Task: estimate the DD-PBE0 on HSE06 geometries result for a zirconium monovacancy (V_Zr) in zircon (ZrSiO₄) (charge -1, spin 1/2, about C1 symmetry, nucleus: Si with 4 O at 1.58 to 1.66 Å, 3.25 Å from the atom with the most spin) (remark: this charge is never the stable one; the state is in doubt).
Answer: net spin within the atom's Voronoi cell 0.000 electrons

Task: estimate the PBEsol on HSE06 geometries result for a lutetium substitutional on hafnium (Lu_Hf) in HfO₂ (Pca2₁) (charge 0, spin 1/2, about C1 symmetry, nucleus: Hf with 7 O at 2.05 to 2.20 Å, 3.17 Å from the atom with the most spin) (remark: a lower, rearranged state exists; the defect's images may have set the spin's place; the electron may be partly the host's own).
Answer: net spin within the atom's Voronoi cell -0.004 electrons

Task: estimate the DD-PBE0 on HSE06 geometries result for a boron substitutional on gallium adjacent to a gallium monovacancy (B_Ga–V_Ga) in GaAs (charge -2, spin 1/2, about Cs symmetry, nucleus: Ga with 4 As at 2.45 to 2.49 Å, 6.1 Å from the atom with the most spin, mean of 2 alike).
Answer: net spin within the atom's Voronoi cell 0.018 electrons

Task: estimate the PBEsol on HSE06 geometries result for a manganese substitutional on silicon (Mn_Si) in sinoite (Si₂N₂O) (charge 0, spin 3/2, about C1 symmetry, nucleus: Si with 1 O at 1.62 Å and 3 N at 1.72 to 1.73 Å, 3.13 Å from the atom with the most spin).
Answer: net spin within the atom's Voronoi cell 0.014 electrons

Task: estimate the r²SCAN on HSE06 geometries result for a platinum substitutional on magnesium (Pt_Mg) in MgO (charge -1, spin 1/2, about D4h symmetry, nucleus: Pt with 6 O at 2.24 to 2.45 Å, part of the defect and with the most spin).
Answer: net spin within the atom's Voronoi cell 0.734 electrons

Q: What does PBEsol on HSE06 geometries give for chlorine at an interstitial site (Clᵢ) in Si (charge 0, spin 1/2, about C2 symmetry, nucleus: Si with 4 Si at 2.35 to 2.36 Å, 4.46 Å from the atom with the most spin, mean of 2 alike) (remark: the cell is far too small for this state; sensitive to the k-mesh)?
A: The net spin within the atom's Voronoi cell is 0.005 electrons.

Task: estimate the PBEsol on HSE06 geometries result for rhodium at an interstitial site (Rhᵢ) in 4H-SiC (4H polytype, charge +2, spin 1/2, about Cs symmetry, nucleus: Si with 4 C at 1.87 to 1.90 Å, 4.02 Å from the atom with the most spin, mean of 2 alike).
Answer: net spin within the atom's Voronoi cell 0.007 electrons

Task: estimate the PBEsol on HSE06 geometries result for a native oxygen interstitial adjacent to a native oxygen interstitial (Oᵢ–Oᵢ) in hexagonal La₂O₃ (charge -1, spin 1/2, about C1 symmetry, nucleus: La with 7 O at 2.34 to 2.75 Å, 4.83 Å from the atom with the most spin) (remark: this charge is never the stable one).
Answer: net spin within the atom's Voronoi cell 0.009 electrons

Q: What does PBEsol on HSE06 geometries give for a phosphorus substitutional on silicon adjacent to a titanium substitutional on hafnium (P_Si–Ti_Hf) in HfSiO₄ (I4₁/amd) (charge -3, spin 1, about C1 symmetry, nucleus: Si with 4 O at 1.60 to 1.63 Å, 3.49 Å from the atom with the most spin)?
A: The net spin within the atom's Voronoi cell is 0.008 electrons.

Task: estimate the PBEsol on HSE06 geometries result for an yttrium substitutional on tin (Y_Sn) in rutile SnO₂ (charge 0, spin 1/2, about Cs symmetry, nucleus: Sn with 6 O at 2.06 to 2.08 Å, 4.74 Å from the atom with the most spin, mean of 2 alike).
Answer: net spin within the atom's Voronoi cell -0.001 electrons

Q: What does DD-PBE0 on HSE06 geometries give for Ge on Zr's site next to Nb on Zr's site in monoclinic ZrO2 (P21/c) (charge 0, spin 1/2, about C1 symmetry, nucleus: Nb with 7 O at 1.94 to 2.30 Å, part of the defect, 3.88 Å from the atom with the most spin) (remark: this charge is never the stable one)?
A: The net spin within the atom's Voronoi cell is 0.015 electrons.

Q: What does r²SCAN on HSE06 geometries give for a zinc substitutional on silicon (Zn_Si) in zinc-blende Si₀.₅Ge₀.₅ (F4̄3m) (an ordered alloy, charge 0, spin 1, about C3v symmetry, nucleus: Si with 4 Ge at 2.39 to 2.41 Å, 4.68 Å from the atom with the most spin, mean of 3 alike) (remark: probably depends on the cell's size)?
A: The net spin within the atom's Voronoi cell is 0.017 electrons.

Task: estimate the PBEsol on HSE06 geometries result for a hafnium substitutional on yttrium adjacent to a hafnium substitutional on yttrium (Hf_Y–Hf_Y) in cubic Y₂O₃ (charge -1, spin 1/2, on the Y site with 6 O at a mean 2.28 Å and the Y site with 6 O at a mean 2.28 Å, about C1 symmetry, nucleus: Y with 6 O at 2.22 to 2.40 Å, 3.8 Å from the atom with the most spin).
Answer: net spin within the atom's Voronoi cell 0.137 electrons

Q: What does DD-PBE0 on HSE06 geometries give for an iron substitutional on germanium (Fe_Ge) in rutile GeO₂ (charge 0, spin 1, about D2h symmetry, nucleus: Fe with 6 O at 1.87 to 1.88 Å, part of the defect and with the most spin)?
A: The net spin within the atom's Voronoi cell is 1.932 electrons.

Q: What does DD-PBE0 on HSE06 geometries give for a gallium monovacancy adjacent to hydrogen at an interstitial site (V_Ga–Hᵢ) in GaP (charge -1, spin 1/2, about Cs symmetry, nucleus: P with 4 Ga at 2.36 to 2.38 Å, 3.82 Å from the atom with the most spin, mean of 2 alike)?
A: The net spin within the atom's Voronoi cell is 0.045 electrons.

Task: estimate the hybrid DFT (HSE06) result for an osmium substitutional on titanium (Os_Ti) in tetragonal SrTiO₃ (I4/mcm) (charge -1, spin 1/2, about C4h symmetry, nucleus: Ti with 6 O at 1.85 to 2.02 Å, 3.87 Å from the atom with the most spin, mean of 2 alike) (remark: some of the distortion may be the host's own).
Answer: net spin within the atom's Voronoi cell -0.021 electrons, p-orbital spin population in the atom's PAW sphere -0.001 electrons and d-projected spin magnetization within the atom's PAW sphere -0.021 electrons